Calculated properties

With r2SCAN+rVV10, we obtain for vacancy-ordered layered perovskite cesium bismuth bromide a bulk/shear modulus ratio of 1.91, a vl of 2.35 km/s, a speed of sound (transverse waves) of 1.31 km/s, a mean sound velocity vm of 1.46 km/s, a Debye characteristic temperature of 129 K and a minimum lattice thermal conductivity of 0.25 W/mK.